* trigonal Cl₆CsLiNb (space group P-31c, #163): r²SCAN+rVV10 minimum niobium–chlorine bond distance d_min 2.42 Å, minimum lithium–chlorine bond distance d_min 2.52 Å, minimum cesium–chlorine bond distance d_min 3.42 Å
* orthorhombic HfMgZn₆ (space group Amm2, #38): DFT (r2SCAN) closest Zn–Zn contact distance 2.61 Å, minimum hafnium–zinc bond distance d_min 2.77 Å, minimum magnesium–zinc bond distance d_min 2.80 Å
* Tc(SeO3)2 (space group P21/c): DFT (r2SCAN) minimum selenium–oxygen bond distance d_min 1.71 Å, minimum technetium–oxygen bond distance d_min 2.00 Å
* TmVO3 (space group Pnma): r²SCAN+U minimum vanadium–oxygen bond distance d_min 1.98 Å, minimum thulium–oxygen bond distance d_min 2.20 Å
* monoclinic IrLa₈Rh₂Ru (space group P2/m, #10): DFT (r2SCAN) minimum lanthanum–ruthenium bond distance d_min 2.83 Å, minimum lanthanum–rhodium bond distance d_min 2.86 Å, minimum lanthanum–iridium bond distance d_min 2.87 Å
* tetragonal CrIr₂Zn (space group P4/mmm, #123): DFT (r2SCAN) minimum chromium–iridium bond distance d_min 2.62 Å, minimum iridium–zinc bond distance d_min 2.67 Å
* orthorhombic KNa₂O₅Os (space group Immm, #71): DFT (r2SCAN) minimum osmium–oxygen bond distance d_min 1.86 Å, minimum sodium–oxygen bond distance d_min 2.32 Å, minimum potassium–oxygen bond distance d_min 2.84 Å
* Rb6CrF12 (space group P-1): DFT (r2SCAN) minimum chromium–fluorine bond distance d_min 1.81 Å, closest F–F contact distance 1.96 Å, minimum rubidium–fluorine bond distance d_min 2.60 Å
* tetragonal IrRh₃Zn₄ (space group P4/mmm, #123): DFT (r2SCAN) minimum rhodium–zinc bond distance d_min 2.58 Å, minimum iridium–zinc bond distance d_min 2.60 Å
* orthorhombic AuCsGdTe₃ (space group Cmcm, #63): r²SCAN+rVV10 minimum gold–tellurium bond distance d_min 2.74 Å, minimum gadolinium–tellurium bond distance d_min 3.08 Å, minimum cesium–tellurium bond distance d_min 3.79 Å
* PuVF6 (space group P-1): r²SCAN+U minimum vanadium–fluorine bond distance d_min 1.91 Å, minimum plutonium–fluorine bond distance d_min 2.28 Å
* hexagonal ordered Hf₀.₅Zr₀.₅As₀.₅P₀.₅ (space group P-6m2, #187): DFT (r2SCAN) minimum hafnium–phosphorus bond distance d_min 2.56 Å, minimum zirconium–phosphorus bond distance d_min 2.59 Å, minimum hafnium–arsenic bond distance d_min 2.76 Å, minimum zirconium–arsenic bond distance d_min 2.79 Å
* tetragonal CuHf₄Si (space group P4/mcc, #124): DFT (r2SCAN) closest Cu–Cu contact distance 2.59 Å, closest Si–Si contact distance 2.59 Å, minimum hafnium–copper bond distance d_min 2.79 Å
* tetragonal Co₅Ti₄Zn (space group P4/mmm, #123): DFT (r2SCAN) minimum titanium–cobalt bond distance d_min 2.51 Å, minimum cobalt–zinc bond distance d_min 2.54 Å
* orthorhombic F₈MgMn₂Pb (space group Cmmm, #65): r²SCAN+U minimum magnesium–fluorine bond distance d_min 1.98 Å, minimum manganese–fluorine bond distance d_min 2.08 Å, minimum lead–fluorine bond distance d_min 2.36 Å
* ScFe4B (space group P6/mmm): DFT (r2SCAN) minimum iron–boron bond distance d_min 2.07 Å, closest Fe–Fe contact distance 2.45 Å, minimum scandium–boron bond distance d_min 2.86 Å, minimum scandium–iron bond distance d_min 2.86 Å
* tetragonal Ni₁₅Si₄V (space group P4/mmm, #123): DFT (r2SCAN) minimum nickel–silicon bond distance d_min 2.42 Å, closest Ni–Ni contact distance 2.45 Å, minimum vanadium–nickel bond distance d_min 2.46 Å
* tetragonal Co₂SnZn (space group P4/mmm, #123): DFT (r2SCAN) minimum cobalt–tin bond distance d_min 2.60 Å, minimum cobalt–zinc bond distance d_min 2.60 Å
* tetragonal Li₂NaNp₂O₇ (space group I4/mmm, #139): DFT (r2SCAN) minimum neptunium–oxygen bond distance d_min 1.96 Å, minimum lithium–oxygen bond distance d_min 2.15 Å, minimum sodium–oxygen bond distance d_min 2.95 Å
* rhombohedral Cu₆HfPd₁₂ (space group R-3, #148): DFT (r2SCAN) minimum palladium–copper bond distance d_min 2.65 Å, closest Pd–Pd contact distance 2.66 Å, minimum hafnium–palladium bond distance d_min 2.76 Å
* orthorhombic GaPd₁₄Te (space group Amm2, #38): DFT (r2SCAN) minimum palladium–gallium bond distance d_min 2.65 Å, minimum palladium–tellurium bond distance d_min 2.67 Å, closest Pd–Pd contact distance 2.69 Å
* triclinic IrPdPt₃ (space group P-1, #2): DFT (r2SCAN) minimum iridium–platinum bond distance d_min 2.68 Å, minimum palladium–platinum bond distance d_min 2.74 Å
* triclinic C₂₁H₄₀N₈O₁₁ (space group P1, #1): r²SCAN+rVV10 minimum hydrogen–oxygen bond distance d_min 0.97 Å, minimum hydrogen–nitrogen bond distance d_min 1.01 Å, minimum carbon–hydrogen bond distance d_min 1.09 Å, minimum carbon–oxygen bond distance d_min 1.23 Å, minimum carbon–nitrogen bond distance d_min 1.32 Å
* rhombohedral Ir₈ScY₃ (space group R3m, #160): DFT (r2SCAN) closest Ir–Ir contact distance 2.63 Å, minimum scandium–iridium bond distance d_min 3.06 Å, minimum yttrium–iridium bond distance d_min 3.06 Å
* monoclinic Li₃S₆SmY₂ (space group C2/m, #12): DFT (r2SCAN) minimum lithium–sulfur bond distance d_min 2.69 Å, minimum yttrium–sulfur bond distance d_min 2.74 Å, minimum samarium–sulfur bond distance d_min 2.78 Å
* Ti3Ni2Si3 (space group Cmcm): DFT (r2SCAN) minimum nickel–silicon bond distance d_min 2.21 Å, minimum titanium–silicon bond distance d_min 2.56 Å
* tetragonal AsIrY (space group I4₁md, #109): DFT (r2SCAN) minimum iridium–arsenic bond distance d_min 2.41 Å, minimum yttrium–arsenic bond distance d_min 3.07 Å
* triclinic C₉H₁₁FN₂O₃ (space group P-1, #2): r²SCAN+rVV10 minimum hydrogen–nitrogen bond distance d_min 1.03 Å, minimum carbon–hydrogen bond distance d_min 1.08 Å, minimum carbon–oxygen bond distance d_min 1.21 Å, minimum carbon–fluorine bond distance d_min 1.34 Å, minimum carbon–nitrogen bond distance d_min 1.38 Å
* orthorhombic Ce₃Ni₂Sn₇ (space group Cmmm, #65): DFT (r2SCAN) minimum nickel–tin bond distance d_min 2.49 Å, minimum cerium–tin bond distance d_min 3.25 Å
* BaNpHfO6 (space group P-31c): r²SCAN+U minimum neptunium–oxygen bond distance d_min 2.07 Å, minimum hafnium–oxygen bond distance d_min 2.09 Å, minimum barium–oxygen bond distance d_min 2.73 Å
* cubic AlCo₂₈ (space group I-43m, #217): DFT (r2SCAN) closest Co–Co contact distance 2.21 Å, minimum cobalt–aluminum bond distance d_min 2.67 Å
* tetragonal HfLaSn (space group P4/nmm, #129): DFT (r2SCAN) minimum hafnium–tin bond distance d_min 3.05 Å, minimum lanthanum–tin bond distance d_min 3.30 Å